DFT results

LaYCo2 (space group C2), Ir replacing Co (site 1 of 2), 1 of 14 replaced; SCAN+rVV10 (remark: doubtful: it includes the strain energy of another functional's geometry); substitution energy: -1.78 eV
kesterite Cu2ZnSnSe4 (space group I-4), Ge substituting for Sn, 1 in 4; SevenNet-l3i5+D3(BJ) (machine-learned potential); substitution energy: 0.29 eV
Na3CrCl6 (space group P-31c), Se replacing Cl, 1 of 24 replaced; DFT (r2SCAN) (remark: doubtful); substitution energy: 2.77 eV
BaAu2InBi (space group I-4m2), Ga replacing In, 1 of 5 replaced; DFT (r2SCAN); substitution energy: 0.28 eV
Cd2HgO3 (space group R-3m), Bi substituting for Cd, 1 in 8; N12; substitution energy: -0.07 eV
Pt3SeS5, Sb replacing Pt (next to 6 S) in a sheet, 1 of 9 replaced; PET-OMat-S+D3(BJ) (machine-learned potential); substitution energy: 0.24 eV
Ti3Pd5 (space group P4/mmm), Hf replacing Pd (next to 9 Pd and 5 Ti), 1 of 20 replaced; OFR2 (remark: doubtful: it includes the strain energy of another functional's geometry); substitution energy: 1.66 eV
Ba3Cr2S6 (space group R-3c), Sr replacing Ba, 1 of 12 replaced; r²SCAN+rVV10 (remark: not the ground state; doubtful: it includes the strain energy of another functional's geometry); substitution energy: 0.23 eV
Sb4S3SeTe2 (space group Cm), Bi substituting for Sb (next to 6 Te), 1 in 12; optB86b-vdW (remark: doubtful: it includes the strain energy of another functional's geometry); substitution energy: -0.16 eV
SrZrGeO5 (space group C2/c), Ta replacing Zr, 1 of 4 replaced; r²SCAN+rVV10; substitution energy: 3.03 eV
KRhTe2 (space group P-3m1), Ir replacing Rh, 1 of 9 replaced; r²SCAN+rVV10 (remark: doubtful: it includes the strain energy of another functional's geometry); substitution energy: 0.43 eV
β-silver aluminium oxide, S replacing O (3-fold site), 1 of 16 replaced; r²SCAN+D3(BJ)-ATM; substitution energy: 2.65 eV
La4Pt3Ni (space group Pmm2), Au replacing Ni, 1 of 4 replaced; rMS-RPBEl (remark: doubtful: it includes the strain energy of another functional's geometry); substitution energy: -1.13 eV
CrB-type scandium monosilicide, Ti replacing Sc, 1 of 14 replaced; DFT (r2SCAN); substitution energy: 0.47 eV
YRu2Zn2C (space group P4/mmm), N substituting for C, 1 in 4; AM05 (remark: doubtful: it includes the strain energy of another functional's geometry); substitution energy: -0.80 eV
FrMnBr3 (space group P63/mmc), Te substituting for Br, 1 in 18; MS0 (remark: not the ground state; doubtful: it includes the strain energy of another functional's geometry); substitution energy: 2.43 eV